First-principles data

hybrid DFT (HSE06) predicts that an O vacancy with added 2 H near the interface of amorphous ZrO2 on amorphous Al2O3 (0.1 Å into the amorphous Al2O3 from interface 1) (remark: one site in one model; this method missed its lab check) has an A_iso(91Zr) of the atom with the highest spin population, q = +1 of -83.3 MHz.

rev-vdW-DF2 predicts that the reaction CHCHCCH* → C2H2* + CHC* on Ir(100) (remark: this method missed its lab check) has an activation barrier relative to the adsorbed reactant of 1.20 eV.

r2SCAN ΔSCF on r2SCAN+rVV10 geometries gives a C atom (bonded to O and W; one of 4 alike) of intact adsorbed W(CO)6 on bare cubic TaN(100), distorted (coverage 0.65 per nm²) (remark: its lab check passed, but had no case like this; the thin slab distorts; the surface is metastable, as it has a lower form; a lower magnetic state wasn't used; the slab is probably too thin, so it may be 0.4 eV off) a binding energy of the C 1s photoemission line (zero at the Fermi level, calibrated using one measured line) of 286.20 eV.

DD-PBE0 on HSE06 geometries predicts that the Zn_Al–Ge_Al center in alpha-aluminum oxide (space group R-3c) (charge -1, spin 1/2, about C3 symmetry, nucleus: Ge with 6 O at 1.99 to 2.07 Å, part of the defect and with the most spin) (remark: this charge is never the stable one) has a germanium-73 quadrupole coupling constant (QCC) of 11.3 MHz and an atomic spin population (Voronoi partitioning) of 0.416 electrons.

ωB97M-V//ωB97X-D3(BJ) gives the gas-phase formation of Nb(PH₂)F₄ and HF from NbF₅ and PH₃ by protonolysis (remark: this method missed its lab check on activation energies; the saddle lies below the separated products) an enthalpy of activation at 298 K (singlet pathway, from separated reactants) of 119.2 kJ mol⁻¹.

r2SCAN+rVV10 gives the reaction Ge-O + NH3 → Ge-NH2 + H-O of one molecule with one Ge-O bond in amorphous GeO2 (at one 1.77 Å bond picked as typical, with the attacked Ge bonded to 4 O, and the leaving O to 2 Ge at an angle of 113° to the bond) (remark: a learned potential made the glass; other bonds change too) a zero-point shift in the energy of the molecular precursor state at the bond (free gas and empty glass as reference) of 0.14 eV.

DFT (r2SCAN) predicts that Znᵢ in wurtzite gallium nitride (space group P6₃mc) (zero net charge) has an on-site force constant of Zn along the softest direction of 10.4 eV/Å², an intermediate principal value of the onsite force-constant tensor Φii of the zinc atom of 11.3 eV/Å² and an on-site spring constant k_max of zinc in the direction of greatest stiffness of 21.2 eV/Å².

RPBE//r2SCAN+rVV10 gives the reaction Zr* + 4 F* + 2 CH4(g) → Zr vacancy + ZrF2(CH3)2(g) + 2 HF(g) at a top Zr atom (originally bonded to 6 F; already out on the surface, 6.4 Å from its lattice site) on surface-fluorinated monoclinic ZrO₂(-111) (F coverage: 18.0 atoms/nm²) (restructured surface, 1.33 nm² supercell) (remark: r2SCAN+rVV10 missed its lab check on which materials etch; the surface has many rebuilt forms, and lower ones may exist; the surface is metastable, as it has a lower form) an overall reaction energy, normalized per atom removed of 5.65 eV.

DFT (r2SCAN) gives an O atom (bonded to 2 In and 1 Zn; 3.76 Å from the defect) at interstitial H (charge -1; as a hydroxyl; nearest metals In at 2.3 Å, Zn at 2.5 Å, In at 2.5 Å, In at 2.7 Å and Zn at 3.0 Å) in amorphous In-Ga-Zn-O (In:Ga:Zn = 5:1:3) (remark: not checked against measurements; a learned potential made the glass; metals trap two of the electrons, and in HSE06 such forms are almost never as stable as charge +1; includes a lasting rearrangement of the glass; without the cell's charged background, about 0.2 eV higher per unit of positive charge; with the core hole its sign may differ) an initial-state chemical shift of the O 1s binding energy from its mean in the defect-free film of -0.22 eV and an initial-state O 1s core-level binding energy shift relative to the same atom in the defect-free structure of -0.06 eV.

RPBE//rev-vdW-DF2 gives the reaction SiCH3* → CH3* + Si* on Al/Cu-terminated θ-CuAl2(101) (remark: not checked against measurements) a reaction energy for separately adsorbed reactants and products of 0.20 eV.

ωB97X-D3(BJ) gives the product complex of the gas-phase abstraction Co(acac)2 + OH → Co(CH3C(O)CHC(CH2)O)(acac) + H2O (quintet; acac: acetylacetonate) a r(C–H) of the scissile bond of 3.70 Å, a carbon-hydrogen bond order from Mayer analysis for the bond that the reaction breaks of 0.00, an O–H distance (bond formed in the reaction) of 0.97 Å and a MBO(O–H) for the bond formed during the reaction of 0.97.

r2SCAN+rVV10 predicts that a single Nb adatom at a type-A step edge (square microfacet) of Cu(111) (remark: this method missed its lab check on metal adatoms; the adatom is metastable, as it's lower once it enters or rearranges the surface) has an adsorption energy at the step foot, relative to the free atom (negative = bound) of -4.548 eV.

DD-r2SCAN gives V_Zn in zinc-blende ZnSe (total spin moment of 1 μB in the +1 charge state and 0 μB in the 0 charge state) (remark: the same atoms are lower as another defect; such values missed their lab check) an accepting-mode phonon energy ħΩ for charge state +1, along the +1/0 configuration coordinate of 10 meV, a Franck–Condon shift dFC in charge state 0, from the geometry of charge state +1 of 0.38 eV, a Huang–Rhys factor in charge state 0, starting from the geometry of charge state +1 of 26, an accepting-mode phonon energy ħΩ for charge state 0, along the +1/0 configuration coordinate of 13 meV and an emission FWHM at 0 K for electron capture in charge state +1 of 0.20 eV.

r2SCAN with a full core hole gives an O atom (neighbours In at 2.08 Å (which has 5 O), In at 2.12 Å (3 O), In at 2.15 Å (6 O); 2.79 Å from the defect) at an O vacancy (charge 0; the missing O was bonded to 3 In; nearest metals In at 1.8 Å, In at 2.0 Å, In at 2.6 Å, In at 3.5 Å and In at 3.8 Å) in amorphous-phase In₂O₃ (1 eV broadening, energies calibrated against the measured ZnO peak) (remark: such values missed their lab check; a learned potential made the glass; the structure isn't a minimum in HSE06) an O K-edge absorption onset at a cross section of 0.25 Mb of 530.87 eV, a centre of gravity of the oxygen K-edge X-ray absorption spectrum over 528–548 eV of 538.01 eV, an O K-edge XAS peak position (1st of 2 peaks) of 532.9 eV and an energy of the 2nd of 2 maxima in the oxygen K-edge X-ray absorption spectrum of 537.1 eV.

HSE06 on r2SCAN geometries predicts that an In atom (bonded to 4 O; 3.23 Å from the defect) at an O vacancy (charge +2; the missing O was bonded to 4 Zn; nearest metals Zn at 2.1 Å, Zn at 2.4 Å, Zn at 2.5 Å, Zn at 3.1 Å and Zn at 3.2 Å) in a-InZnO (In:Zn = 1:5) (remark: such values missed their lab check, which had only other elements; a learned potential made the glass; includes a lasting rearrangement of the glass; the sign means little, as η is near 1) has a quadrupole coupling constant C_Q of ¹¹⁵In of -179 MHz.

harmonic transition-state theory on rev-vdW-DF2 predicts that the reaction NH3* + O* → NH2* + OH* on Sc/Si-terminated ScSi(010) (axes c < a < b) (remark: this method missed its lab check on barriers) has a log₁₀(k_−1/s⁻¹), reverse step, per site with θ = 1 for each reacting adsorbate, T = 300 °C of 5.1.